First-principles data

GaN, pair made of a P dopant on a N site and a Be dopant on a Ga site (P_N–Be_Ga), charge 0, spin 1/2, about Cs symmetry, nucleus: Be with 3 N at 1.73 to 1.74 Å and 1 P at 2.25 Å, part of the defect, 2.25 Å from the atom with the most spin by HSE06 -> ⁹Be Fermi contact parameter 4.01 MHz, axial component b of the beryllium-9 hyperfine tensor (A∥ = A_iso + 2b) -1.52 MHz, ⁹Be quadrupole coupling constant 1.57 MHz, quadrupole asymmetry parameter 0.02, spin-up minus spin-down electron count in the atom's Voronoi cell 0.067 electrons, spin-up minus spin-down s occupation in the atom's PAW sphere -0.003 electrons
4H-SiC (P63mc), Be on Si's site next to Sc on Si's site, 4H polytype, charge -2, spin 1/2, on the hexagonal site of Si and the quasi-cubic site of Si, about Cs symmetry, nucleus: Be with 4 C at 1.87 to 1.92 Å, part of the defect, 1.88 Å from the atom with the most spin by HSE06 -> ⁹Be Fermi contact parameter 3.35 MHz, axial component b of the beryllium-9 hyperfine tensor (A∥ = A_iso + 2b) -0.91 MHz, ⁹Be quadrupole coupling constant 0.32 MHz, quadrupole asymmetry parameter 0.85, spin-up minus spin-down electron count in the atom's Voronoi cell 0.007 electrons, spin-up minus spin-down s occupation in the atom's PAW sphere -0.002 electrons